{"compound": "Nb8Al", "space_group": "Fmmm", "method": "r²SCAN+D3(BJ)", "electronic density of states near the Fermi level (within about 0.2 eV) [states/eV per atom]": 0.923}
{"compound": "Ti2WAl3", "space_group": "P-3m1", "method": "TPSS", "electronic density of states near the Fermi level (within about 0.2 eV) [states/eV per atom]": 0.348}
{"compound": "zirconium nitride bromide", "space_group": "No. 59", "method": "HSE06+D3(BJ)", "computed E_gap [eV]": 2.9}
{"compound": "Cu3Au2Ba", "space_group": "No. 191", "method": "hybrid DFT (HSE06)", "V/N [Å³ per atom]": 20}
{"compound": "Ga2InB2As5", "space_group": "No. 160", "system": "at p = 6 GPa", "method": "DFT (r2SCAN)", "computed E_gap [eV]": 0.0}
{"compound": "AuTi6Te2", "space_group": "No. 189", "method": "DFT (r2SCAN)", "ρph(300 K) in the ab plane [μΩ-cm]": 255.3, "c-axis ρe-ph at 300 K [μΩ-cm]": 24.21, "λ": 0.271, "electron mean free path (EMFP) at 300 K [nm]": 4.445}
{"compound": "beta-cristobalite silicon(IV) oxide", "space_group": "No. 122", "system": "[110] axis strained by +2%, remaining dimensions unchanged", "method": "optB88-vdW", "strain-induced change in total energy [meV/atom]": 0.927, "σ_uniaxial (tensile > 0) [GPa]": 1.082}
{"compound": "γ-indium(II) selenide", "space_group": "No. 160", "system": "-1.5% uniaxial deformation along [1-100]", "method": "r²SCAN+D3(BJ)", "cell parameter a [Å]": 3.983, "unit-cell edge length c [Å]": 25.40, "calculated density [g/cc]": 5.479, "mean NN distance [Å]": 2.635, "shortest In–neighbor distance in the first coordination shell [Å]": 2.635, "longest In bond length in the first coordination shell [Å]": 2.785, "expt.": "unstrained InSe (rhombohedral, R3m): a = 4 Å (X-ray diffraction), density = 5.59 g/cm³"}
{"compound": "AgCuZnSiSe4", "space_group": "I-4", "system": "+1% biaxial strain in the (100) plane, other dimensions held", "method": "DFT (r2SCAN)", "strain-induced change in total energy [meV/atom]": 1.966, "average in-plane stress (σxx + σyy)/2 (tensile > 0) [GPa]": 1.348}
{"compound": "HfZrTiS6", "space_group": "P3m1", "system": "-1.5% uniaxial strain along [11-20]", "method": "rVV10", "strain-induced change in total energy [meV/atom]": 2.004, "σ_uniaxial (tensile > 0) [GPa]": -1.983}
{"compound": "AgIrSc2", "space_group": "No. 225", "method": "LAK", "V/N [Å³ per atom]": 19}
{"compound": "ordered LiTlS0.5Te1.5", "space_group": "No. 5", "system": "(001)-plane biaxial strain: -1%", "method": "DFT (r2SCAN)", "strain-induced change in total energy [meV/atom]": 0.825, "average in-plane stress (σxx + σyy)/2 (tensile > 0) [GPa]": -0.418}
{"compound": "CsInCl2", "space_group": "R-3m", "system": "on the lattice of CsInBr2", "method": "DFT-PBEsol", "remark": "without LO-TO splitting", "top zone-centre optical mode [cm-1]": 120}
{"compound": "ZnFe2Ti3", "space_group": "No. 123", "method": "rMS-RPBEl", "V/N [Å³ per atom]": 14}
{"compound": "GaPd2Mg", "space_group": "No. 225", "method": "WC", "electronic density of states near the Fermi level (within about 0.2 eV) [states/eV per atom]": 0.387, "⟨vF⟩ [10⁵ m/s]": 8.843}
{"compound": "ordered NaMg0.5Hg0.5F3", "space_group": "No. 146", "system": "+0.5% uniaxial deformation along [1-100]", "method": "DFT (LDA)", "V/N [Å³ per atom]": 13}
{"compound": "AuF2", "space_group": "Cmce", "method": "r²SCAN+D3(BJ)", "V/N [Å³ per atom]": 15}
{"compound": "NiNb4", "space_group": "No. 69", "method": "DFT (r2SCAN)", "lowest optical-branch frequency at the BZ center (negative for an imaginary mode) [cm-1]": 75.82}
{"compound": "AuSrBa2", "space_group": "No. 123", "method": "WC", "electronic density of states near the Fermi level (within about 0.2 eV) [states/eV per atom]": 1.074, "⟨vF⟩ [10⁵ m/s]": 3.122}
{"compound": "RuLaGeN", "space_group": "No. 129", "method": "DFT-PBEsol", "electronic density of states near the Fermi level (within about 0.2 eV) [states/eV per atom]": 0.410, "Hill-averaged shear modulus GH [GPa]": 56.29, "Young's modulus (Voigt–Reuss–Hill average) [GPa]": 149.6, "elastic stiffness constant C11 [GPa]": 183.6, "elastic stiffness constant C12 [GPa]": 103.4, "elastic stiffness constant C13 [GPa]": 124.4}
{"compound": "MgSnO3", "space_group": "Cmcm", "method": "TM", "computed minimum direct band gap [eV]": 2.170}
{"compound": "stannite copper cadmium germanium selenide", "system": "(001)-plane biaxial strain: -3.6%", "method": "GAM", "lowest optical-branch frequency at the BZ center (negative for an imaginary mode) [cm-1]": 46.90}
{"compound": "GaIn5AsPSb4", "space_group": "No. 8", "system": "+0.5% uniaxial deformation along [100]", "method": "PET-MAD-S 1.6 (machine-learned potential)", "V/N [Å³ per atom]": 31}
{"compound": "Zn2Hg5S7", "space_group": "No. 119", "method": "PET-OMat-S (machine-learned potential)", "bulk elastic modulus [GPa]": 54}